Calculated properties

| Crystal | System | Theory | Remark | Result |
|---|---|---|---|---|
| reduced-density amorphous InGaZnO4 (ρ = 5.24 g cm⁻³) | O atom (bonded to 2 Ga and 2 Zn at 1.86 to 2.27 Å), no defects, quench #7 | HSE06 on r2SCAN geometries | such values missed their lab check; a learned potential made the glass | quadrupole coupling C_Q of ¹⁷O 3.25 MHz |
| amorphous In-Ga-Zn oxide (In:Ga:Zn = 10:1:1) | O atom (bonded to 4 In; 3.49 Å from the defect) at interstitial H (charge +1; as a hydroxyl; nearest metals In at 2.5 Å, In at 2.7 Å, Zn at 2.7 Å, In at 2.9 Å and In at 3.1 Å) | r²SCAN | such values missed their lab check; a learned potential made the glass | quadrupole coupling C_Q of ¹⁷O -2.37 MHz; field-gradient asymmetry η 0.14 |
| Ga-Zn-O in the amorphous phase (Ga:Zn at. ratio 5:1) | O atom (bonded to 4 Ga; 3.13 Å from the defect) at interstitial H (charge +1; as a hydroxyl; nearest metals Ga at 2.5 Å, Zn at 2.6 Å, Ga at 2.8 Å, Ga at 3.4 Å and Zn at 3.5 Å) | r²SCAN | such values missed their lab check; a learned potential made the glass; includes a lasting rearrangement of the glass | quadrupole coupling C_Q of ¹⁷O -1.28 MHz; field-gradient asymmetry η 0.21 |
| amorphous oxide with a metal composition of In:Ga:Zn = 2:1:2 | O atom (bonded to 1 In, 1 Ga and 1 Zn; 3.07 Å from the defect) at an O vacancy (charge 0; the missing O was bonded to 2 In and 2 Zn; nearest metals Zn at 1.6 Å, Zn at 1.7 Å, In at 1.9 Å, In at 2.6 Å and Ga at 3.4 Å) | LAK on r2SCAN geometries | such values missed their lab check; a learned potential made the glass | quadrupole coupling C_Q of ¹⁷O 4.74 MHz |
| amorphous oxide with a metal composition of In:Ga:Zn = 1:3:2 | O atom (bonded to 2 In and 1 Zn at 1.92 to 2.11 Å), no defects, quench #5 | r²SCAN | such values missed their lab check; a learned potential made the glass | quadrupole coupling C_Q of ¹⁷O 5.34 MHz; field-gradient asymmetry η 0.16 |
| amorphous In-Ga-Zn oxide (In:Ga:Zn = 2:1:3) | O atom (bonded to 1 In, 1 Ga and 2 Zn; 3.45 Å from the defect) at interstitial H (charge -1; as a hydroxyl; nearest metals Zn at 2.4 Å, Zn at 2.6 Å, In at 2.7 Å, In at 2.7 Å and Zn at 2.8 Å) | HSE06 on r2SCAN geometries | such values missed their lab check; a learned potential made the glass; it may ionize in a larger cell; metals trap two of the electrons, and in HSE06 such forms are almost never as stable as charge +1; includes a lasting rearrangement of the glass | quadrupole coupling C_Q of ¹⁷O 3.59 MHz |
| amorphous In-Ga-Zn oxide (In:Ga:Zn = 1:2:1) | O atom (bonded to 3 Ga at 1.83 to 2.03 Å), defect-free, quenched sample 2 | LAK on r2SCAN geometries | such values missed their lab check; a learned potential made the glass | quadrupole coupling C_Q of ¹⁷O 4.84 MHz |
| amorphous oxide with a metal composition of In:Ga:Zn = 2:1:1 | O atom (bonded to 1 In, 1 Ga and 1 Zn; to 1 In, 2 Ga and 1 Zn without the defect; 2.71 Å from the defect) at an O vacancy holding one H (charge +1; as H on metal; the missing O was bonded to 1 In, 1 Ga and 1 Zn; nearest metals Zn at 1.7 Å, In at 2.1 Å, Ga at 2.5 Å, Ga at 3.0 Å and Zn at 3.6 Å) | r²SCAN | such values missed their lab check; a learned potential made the glass; includes a lasting rearrangement of the glass | quadrupole coupling C_Q of ¹⁷O 5.84 MHz; field-gradient asymmetry η 0.53 |